Computed values

TaSe2 (No. 166), sheared by +1.12% between the [1-100] and [11-20] axes; rVV10; minimum optical phonon frequency ω_min at the Γ point (imaginary modes negative): 134.9 1/cm
Heusler AlRu2Ta; BLYP; formation energy per atom: -0.7 eV atom⁻¹
LuAlWO6 (P312); HSE06; computed E_g^dir: 4.603 eV
CaNbO3 (Imma); MACE-MPA-0 (machine-learned potential); Θ_D (elastic): 540.3 K
VZnF6 (No. 149), lattice parameters set to ZnNbF6 values; r2SCAN+rVV10; maximum atom-resolved spin moment: 0.858 μB
GaOsNbSr (No. 216); r2SCAN; hole effective mass m_h* harmonically averaged over directions: 0.466 m_0
In2Zn2CdO6 (No. 160), at a pressure of 2.5 GPa; PBEsol; volume per atom: 13 Å³/atom
CdPbCaO2I2 (No. 8); DD-RSH-CAM; computed energy gap: 4.4 eV
GaInLu2N4 (No. 38); HSE12s+SOC; minimum optical phonon frequency ω_min at the Γ point (imaginary modes negative): 71.38 1/cm
BeGeN2 (No. 122); MS1; volume per atom: 9 Å³/atom
Mo6Ta4TiZr (No. 12), at a pressure of 2.5 GPa; PBEsol (remark: without LO-TO splitting); highest-frequency Γ mode without LO–TO splitting: 261 1/cm
cubic CdS (No. 216), under uniaxial strain of -1% in the [001] direction; HISS; computed E_g^dir: 2.545 eV; vs measured: unstrained CdS (sphalerite, F-43m): band gap 2.4 eV
Ba2PtAgN (P4/mmm); HSE06; minimum optical phonon frequency ω_min at the Γ point (imaginary modes negative): 39.06 1/cm
AlV6Ge (No. 200); MACE-MPA-0 (machine-learned potential); volume per atom: 13 Å³/atom
PbThCs2SeS3 (No. 6); r2SCAN+SOC; electron effective mass: 0.67 m_0
Ba2LaBiO6 (R-3); r2SCAN (remark: without LO-TO splitting); highest-frequency Γ mode without LO–TO splitting: 648 1/cm
TaNb3AsBi3 (No. 25), under uniaxial strain of -1.2% in the [010] direction; HISS; computed energy gap: 0.0 eV
Ga3CuP2S2 (No. 115); r2SCAN; formation energy per atom: -0.6 eV atom⁻¹
Mg5S4Te (No. 119); PBEsol; electron effective mass: 0.26 m_0
Fe2SrBaC6 (No. 225); r2SCAN; magnetic moment: 0.7 μB/atom
CaRbSbI6 (No. 149); MACE-MPA-0 (machine-learned potential); elastic stiffness constant C44: 3.30 GPa; ν (Hill average): 0.312; polycrystalline longitudinal sound velocity: 1.902 km/s; transverse wave speed c_T in a polycrystalline solid: 0.994 km/s; Θ_D (elastic): 89.18 K
Au2Pt4CdMg5 (No. 139), at a pressure of 5 GPa; LDA; volume per atom: 15 Å³/atom
PtKO6I (No. 149), (11-20) biaxial strain, ε = +0.75%; r2SCAN+D3(BJ); ⟨ε_∞⟩: 3.777; directionally averaged long-wavelength refractive index: 1.944
Ti4RuAlC2 (P-6m2); PET-OMat-S (machine-learned potential); elastic stiffness constant C44: 39.15 GPa; ν (Hill average): 0.314; polycrystalline longitudinal sound velocity: 6.872 km/s; transverse wave speed c_T in a polycrystalline solid: 3.579 km/s; Θ_D (elastic): 502.4 K
Zn2NiRh (No. 225); mBEEF; density of states N(E) averaged over approximately E_F ± 0.2 eV: 0.367 states/eV per atom; mean Fermi velocity ⟨v_F⟩: 5.434 10⁵ m/s
YCd2AsO6 (R3), on the lattice of YCd2SbO6; r2SCAN; minimum optical phonon frequency ω_min at the Γ point (imaginary modes negative): 77.00 1/cm; ⟨ε_∞⟩: 4.450; directionally averaged long-wavelength refractive index: 2.109
AlIrBe4 (No. 216); MS0; computed energy gap: 0.8 eV
NbAu3Se4 (No. 215); PET-MAD-S 1.6 (machine-learned potential); volume per atom: 27 Å³/atom
CdRbF2Cl (No. 99); r2SCAN; ⟨ε_∞⟩: 2.393; directionally averaged long-wavelength refractive index: 1.547; birefringence (n_e − n_o): 0.042
Sn3GeSi (No. 160), sheared by +5.4% between the [1-100] and [0001] axes; MACE-MPA-0 (machine-learned potential); minimum optical phonon frequency ω_min at the Γ point (imaginary modes negative): 21.65 1/cm
MoWTaHf (No. 35), lattice parameters set to TiTaWMo values; r2SCAN+SOC; density of states N(E) averaged over approximately E_F ± 0.2 eV: 0.877 states/eV per atom; mean Fermi velocity ⟨v_F⟩: 4.585 10⁵ m/s
Al4GaN5 (No. 71), at a pressure of 9 GPa; GW (G0W0 from r2SCAN); computed energy gap: 5.2 eV